Calculated properties

Compound	Space group	Theory	Result
orthorhombic Zr2TeSe	#74	r2SCAN	density of states within about 0.4 eV of the Fermi level 0.580 states/eV per atom; highest zone-centre vibration of the computed cell 215.9 cm⁻¹; energy of mixing from ZrSe and ZrTe in the P4/nmm structure 16.66 meV/atom
orthorhombic Al2Te5	#36	PET-OMAD-S+D3(BJ) (machine-learned potential)	volume 28.8 Å³/atom